Calculated properties

LuPtAu2 (Pmmn) / r2SCAN, with independent particles / film's extinction coefficient k at 365 nm 2.54 / film's refractive index n at 365 nm 2.46
Na2TeO3 (P21/c) / r2SCAN with the gap of HSE06, with independent particles / film's extinction coefficient k at 365 nm 0.00 / film's refractive index n at 365 nm 2.02
La3Cu2In3 (Cmcm) / r2SCAN, with independent particles / film's extinction coefficient k at 365 nm 2.14 / film's refractive index n at 365 nm 2.18
Hf5Sc3N8 (R-3m, No. 166) / r2SCAN, with independent particles / film's extinction coefficient k at 365 nm 0.52 / film's refractive index n at 365 nm 1.80
La7Ni3 (P63mc) / r2SCAN, with independent particles / film's extinction coefficient k at 365 nm 2.83 / film's refractive index n at 365 nm 1.85
TlHo3S (Pnma, No. 62) / r2SCAN, with independent particles / film's extinction coefficient k at 365 nm 1.66 / film's refractive index n at 365 nm 2.03
Cu2TlSe2 (I4/mmm, No. 139) / r2SCAN+rVV10, with independent particles / film's extinction coefficient k at 365 nm 1.70 / film's refractive index n at 365 nm 3.32
gamma-orthorhombic boron / r2SCAN with the gap of HSE06, with independent particles / film's extinction coefficient k at 365 nm 0.88 / film's refractive index n at 365 nm 3.21
Cr2YSbO8 (P2_1, No. 4) / r2SCAN+U with the gap of HSE06, with independent particles / film's extinction coefficient k at 365 nm 0.31 / film's refractive index n at 365 nm 2.56
Ti3CO3 (P21/m) / r2SCAN, with independent particles / film's extinction coefficient k at 365 nm 0.86 / film's refractive index n at 365 nm 2.33
Zr5HfN6 (C2/m, No. 12) / r2SCAN, with independent particles / film's extinction coefficient k at 365 nm 0.61 / film's refractive index n at 365 nm 0.90
CuMnVO4 (Cmcm) / r2SCAN+U with the gap of HSE06, with independent particles / film's extinction coefficient k at 365 nm 0.75 / film's refractive index n at 365 nm 2.68